At the r2SCAN+rVV10 level, Na3La2CeS6 (C2/m) shows a Vzz(La) of 4.98 ×10²¹ V/m², an EFG asymmetry parameter η at the La site of 0.02, a magnitude of the La quadrupole coupling constant of 24.8 MHz and a maximum lanthanum nuclear quadrupole resonance (NQR) frequency of 5.32 MHz. According to r2SCAN, Bi2ScO4Cl (P4/mmm) has a Vzz(Cl) of 2.01 ×10²¹ V/m², an EFG asymmetry parameter η at the Cl site of 0.00, a magnitude of the Cl quadrupole coupling constant of 3.97 MHz and a maximum chlorine nuclear quadrupole resonance (NQR) frequency of 1.98 MHz. According to r2SCAN, Ba3In2Al2 (C2/m) has a Vzz(In) of -14.3 ×10²¹ V/m², an EFG asymmetry parameter η at the In site of 0.84, a magnitude of the In quadrupole coupling constant of 267 MHz, a maximum indium nuclear quadrupole resonance (NQR) frequency of 41.8 MHz, a Vzz(Al) of 1.53 ×10²¹ V/m² and an EFG asymmetry parameter η at the Al site of 0.59. At the r2SCAN+U level, K2LiMn(CO3)(PO4) (P2_1/m) shows a Vzz(C) of 2.98 ×10²¹ V/m², an EFG asymmetry parameter η at the C site of 0.09, a Vzz(P) of -1.10 ×10²¹ V/m² and an EFG asymmetry parameter η at the P site of 0.68. At the r2SCAN level, RuRh2Au (P4/mmm) shows a Vzz(Ru) of -2.31 ×10²¹ V/m², an EFG asymmetry parameter η at the Ru site of 0.00, a magnitude of the Ru quadrupole coupling constant of 25.7 MHz, a maximum ruthenium nuclear quadrupole resonance (NQR) frequency of 7.71 MHz, a Vzz(Rh) of 0.81 ×10²¹ V/m² and an EFG asymmetry parameter η at the Rh site of 0.00. At the r2SCAN+rVV10 level, La6PdTe5 (C2/m) shows a Vzz(Pd) of -7.44 ×10²¹ V/m², an EFG asymmetry parameter η at the Pd site of 0.26, a magnitude of the Pd quadrupole coupling constant of 119 MHz and a maximum palladium nuclear quadrupole resonance (NQR) frequency of 35.1 MHz. At the r2SCAN level, Ag5Au6Zn (Cmmm) shows a Vzz(Zn) of -1.13 ×10²¹ V/m², an EFG asymmetry parameter η at the Zn site of 0.33, a magnitude of the Zn quadrupole coupling constant of 3.35 MHz and a maximum zinc nuclear quadrupole resonance (NQR) frequency of 0.984 MHz. According to r2SCAN, Hf2InP (R-3m) has a Vzz(Hf) of 3.38 ×10²¹ V/m², an EFG asymmetry parameter η at the Hf site of 0.00, a magnitude of the Hf quadrupole coupling constant of 276 MHz, a maximum hafnium nuclear quadrupole resonance (NQR) frequency of 59.1 MHz, a Vzz(In) of -23.9 ×10²¹ V/m² and an EFG asymmetry parameter η at the In site of 0.00. According to r2SCAN, LaIrB (Cmce) has a Vzz(La) of -6.48 ×10²¹ V/m², an EFG asymmetry parameter η at the La site of 0.54, a magnitude of the La quadrupole coupling constant of 32.3 MHz, a maximum lanthanum nuclear quadrupole resonance (NQR) frequency of 6.71 MHz, a Vzz(B) of 1.93 ×10²¹ V/m² and an EFG asymmetry parameter η at the B site of 0.95. At the r2SCAN+U level, Ni2GeF8 (C2/m) shows a Vzz(Ni) of -3.62 ×10²¹ V/m², an EFG asymmetry parameter η at the Ni site of 0.78, a magnitude of the Ni quadrupole coupling constant of 14.2 MHz, a maximum nickel nuclear quadrupole resonance (NQR) frequency of 7.78 MHz, a Vzz(Ge) of 2.62 ×10²¹ V/m² and an EFG asymmetry parameter η at the Ge site of 0.42. According to r2SCAN, Zn3Ga2Cr12S24 (I-4m2) has a Vzz(Ga) of -2.77 ×10²¹ V/m², an EFG asymmetry parameter η at the Ga site of 0.80, a magnitude of the Ga quadrupole coupling constant of 11.4 MHz and a maximum gallium nuclear quadrupole resonance (NQR) frequency of 6.30 MHz. According to r2SCAN, Ca3Zn8Ga (R3m) has a Vzz(Ga) of -1.62 ×10²¹ V/m², an EFG asymmetry parameter η at the Ga site of 0.00, a magnitude of the Ga quadrupole coupling constant of 6.71 MHz and a maximum gallium nuclear quadrupole resonance (NQR) frequency of 3.35 MHz. According to r2SCAN, Ca2Cu (Pnma) has a Vzz(Cu) of -1.76 ×10²¹ V/m², an EFG asymmetry parameter η at the Cu site of 0.09, a magnitude of the Cu quadrupole coupling constant of 9.35 MHz and a maximum copper nuclear quadrupole resonance (NQR) frequency of 4.68 MHz. According to r2SCAN, CaPt5P2 (Immm) has a Vzz(Ca) of 2.13 ×10²¹ V/m², an EFG asymmetry parameter η at the Ca site of 0.20, a magnitude of the Ca quadrupole coupling constant of 2.10 MHz, a maximum calcium nuclear quadrupole resonance (NQR) frequency of 0.449 MHz, a Vzz(P) of 5.58 ×10²¹ V/m² and an EFG asymmetry parameter η at the P site of 0.04. According to r2SCAN, MgFe3Ru3P4 (P-6m2) has a Vzz(Ru) of -5.31 ×10²¹ V/m², an EFG asymmetry parameter η at the Ru site of 0.30, a magnitude of the Ru quadrupole coupling constant of 59.1 MHz and a maximum ruthenium nuclear quadrupole resonance (NQR) frequency of 17.4 MHz. According to r2SCAN, Mg5InGa2 (Imm2) has a Vzz(In) of 4.88 ×10²¹ V/m², an EFG asymmetry parameter η at the In site of 0.89, a magnitude of the In quadrupole coupling constant of 91.1 MHz and a maximum indium nuclear quadrupole resonance (NQR) frequency of 14.2 MHz. According to r2SCAN, BaNb(BO3)2 (R-3) has a Vzz(O) of 5.56 ×10²¹ V/m², an EFG asymmetry parameter η at the O site of 0.76, a magnitude of the O quadrupole coupling constant of 3.44 MHz and a maximum oxygen nuclear quadrupole resonance (NQR) frequency of 0.947 MHz. According to r2SCAN, Hf2NiP (P21/m) has a Vzz(Ni) of -3.57 ×10²¹ V/m², an EFG asymmetry parameter η at the Ni site of 0.31, a magnitude of the Ni quadrupole coupling constant of 14.0 MHz, a maximum nickel nuclear quadrupole resonance (NQR) frequency of 7.11 MHz, a Vzz(P) of 1.02 ×10²¹ V/m² and an EFG asymmetry parameter η at the P site of 0.24. According to r2SCAN, CmHPo (P-6m2) has a Vzz(H) of -0.33 ×10²¹ V/m², an EFG asymmetry parameter η at the H site of 0.01, a magnitude of the H quadrupole coupling constant of 0.023 MHz, a maximum hydrogen nuclear quadrupole resonance (NQR) frequency of 0.017 MHz, a Vzz(Po) of 18.3 ×10²¹ V/m² and an EFG asymmetry parameter η at the Po site of 0.05. At the r2SCAN level, MgRh2Se4 (Fd-3m) shows a Vzz(Mg) of 0.00 ×10²¹ V/m², a Vzz(Rh) of -3.52 ×10²¹ V/m², an EFG asymmetry parameter η at the Rh site of 0.00, a Vzz(Se) of -3.45 ×10²¹ V/m² and an EFG asymmetry parameter η at the Se site of 0.00. At the r2SCAN+rVV10 level, TlTcHBr6 (P1) shows a Vzz(H) of 0.59 ×10²¹ V/m², an EFG asymmetry parameter η at the H site of 0.17, a magnitude of the H quadrupole coupling constant of 0.041 MHz and a maximum hydrogen nuclear quadrupole resonance (NQR) frequency of 0.033 MHz. According to r2SCAN+rVV10, ordered TaTe1.5S0.5 (P-1) has a Vzz(S) of -1.20 ×10²¹ V/m², an EFG asymmetry parameter η at the S site of 0.62, a magnitude of the S quadrupole coupling constant of 2.01 MHz and a maximum sulfur nuclear quadrupole resonance (NQR) frequency of 1.07 MHz. According to r2SCAN, Pd6GaSb2 (P-62m) has a Vzz(Ga) of -0.47 ×10²¹ V/m², an EFG asymmetry parameter η at the Ga site of 0.00, a magnitude of the Ga quadrupole coupling constant of 1.96 MHz, a maximum gallium nuclear quadrupole resonance (NQR) frequency of 0.982 MHz, a Vzz(Sb) of 14.1 ×10²¹ V/m² and an EFG asymmetry parameter η at the Sb site of 0.00. According to r2SCAN+U+rVV10, NaW2O2Br6 (Imm2) has a Vzz(Na) of -0.08 ×10²¹ V/m², an EFG asymmetry parameter η at the Na site of 0.87, a magnitude of the Na quadrupole coupling constant of 0.213 MHz and a maximum sodium nuclear quadrupole resonance (NQR) frequency of 0.119 MHz. According to r2SCAN, ZrW2Fe9 (R-3m) has a Vzz(Zr) of 7.21 ×10²¹ V/m², an EFG asymmetry parameter η at the Zr site of 0.00, a magnitude of the Zr quadrupole coupling constant of 30.7 MHz, a maximum zirconium nuclear quadrupole resonance (NQR) frequency of 9.20 MHz, a Vzz(W) of 10.6 ×10²¹ V/m² and an EFG asymmetry parameter η at the W site of 0.00. At the r2SCAN level, RaBOF3 (P21/c) shows a Vzz(Ra) of 13.6 ×10²¹ V/m², an EFG asymmetry parameter η at the Ra site of 0.26, a Vzz(B) of -1.13 ×10²¹ V/m², an EFG asymmetry parameter η at the B site of 0.68, a magnitude of the B quadrupole coupling constant of 1.11 MHz and a maximum boron nuclear quadrupole resonance (NQR) frequency of 0.598 MHz. At the r2SCAN level, Sr2Rh2ZnGa (Ibam) shows a Vzz(Zn) of 1.12 ×10²¹ V/m², an EFG asymmetry parameter η at the Zn site of 0.11, a magnitude of the Zn quadrupole coupling constant of 3.32 MHz, a maximum zinc nuclear quadrupole resonance (NQR) frequency of 0.992 MHz, a Vzz(Ga) of -0.69 ×10²¹ V/m² and an EFG asymmetry parameter η at the Ga site of 0.25. According to r2SCAN, ZrZn2 (P6_3/mmc) has a Vzz(Zr) of -11.1 ×10²¹ V/m², an EFG asymmetry parameter η at the Zr site of 0.00, a magnitude of the Zr quadrupole coupling constant of 47.4 MHz, a maximum zirconium nuclear quadrupole resonance (NQR) frequency of 14.2 MHz, a Vzz(Zn) of 4.01 ×10²¹ V/m² and an EFG asymmetry parameter η at the Zn site of 0.00. At the r2SCAN+rVV10 level, Cs3K3Te2Se4 (P-62m) shows a Vzz(Cs) of -3.56 ×10²¹ V/m², an EFG asymmetry parameter η at the Cs site of 0.54, a magnitude of the Cs quadrupole coupling constant of 0.296 MHz, a maximum cesium nuclear quadrupole resonance (NQR) frequency of 0.061 MHz, a Vzz(K) of -0.65 ×10²¹ V/m² and an EFG asymmetry parameter η at the K site of 0.05. According to r2SCAN, YAl2 (Fd-3m) has a Vzz(Y) of 0.00 ×10²¹ V/m², a Vzz(Al) of 1.19 ×10²¹ V/m², an EFG asymmetry parameter η at the Al site of 0.00, a magnitude of the Al quadrupole coupling constant of 4.23 MHz and a maximum aluminum nuclear quadrupole resonance (NQR) frequency of 1.27 MHz. According to r2SCAN+rVV10, zirconium pentatelluride (ZrTe5) (Cm) has a Vzz(Zr) of -3.48 ×10²¹ V/m², an EFG asymmetry parameter η at the Zr site of 0.65, a magnitude of the Zr quadrupole coupling constant of 14.8 MHz and a maximum zirconium nuclear quadrupole resonance (NQR) frequency of 4.16 MHz. At the r2SCAN+rVV10 level, K2Ga2Se3 (C2/m) shows a Vzz(Ga) of -8.02 ×10²¹ V/m², an EFG asymmetry parameter η at the Ga site of 0.03, a magnitude of the Ga quadrupole coupling constant of 33.2 MHz and a maximum gallium nuclear quadrupole resonance (NQR) frequency of 16.6 MHz.